Computed values

Within rev-vdW-DF2, ordered Al0.5In0.5SiS3 (space group P312) is found to have a volume of 20.7 Å3/atom.

Within HSE06+D3, LiSbO2 (space group P4/nmm) is found to have a volume of 13.0 Å3/atom.

carbon diselenide (CSe2) (space group P-3m1) was studied in rev-vdW-DF2, where its volume equals 16.7 Å3/atom.

Within r2SCAN+D3(BJ), C18H10Se4 (space group P-1) is found to have a volume of 12.2 Å3/atom.